Simulation summary

Q: What does PBEsol give for Ag4CoY5 (space group P4/mmm, no. 123)?
A: The formation energy is -0.29 eV/atom.

Q: What does SOGGA11 give for Ni2MnAs (space group P4/mmm, no. 123) (remark: doubtful: it includes the strain energy of another functional's geometry)?
A: The formation energy is -0.23 eV/atom.

Task: estimate the MACE-MPA-0 (machine-learned potential) result for sulvanite-type VCu3Se4 (started as Cmm2).
Answer: formation energy -0.49 eV/atom

Q: What does PET-OMat-S (machine-learned potential) give for ZnAuZr6 (space group Pm-3, no. 200)?
A: The formation energy is -0.25 eV/atom.

Task: estimate the r2SCAN result for Ti2ZrHfC2N2 (space group C2/m, no. 12).
Answer: formation energy -1.47 eV/atom

Q: What does LDA give for wurtzite InSb (space group P63mc)?
A: The formation energy is -0.08 eV/atom.
In experiments on InSb (F-43m), the formation enthalpy is -31.13 kJ/mol (298 K).

Q: What does PBEsol give for Zn2SnCdTe4 (space group Aem2, no. 39)?
A: The formation energy is -0.23 eV/atom.

Task: estimate the HSE06 result for SnPt4Sr (space group F-43m, no. 216) (remark: doubtful: it includes the strain energy of another functional's geometry).
Answer: formation energy -0.64 eV/atom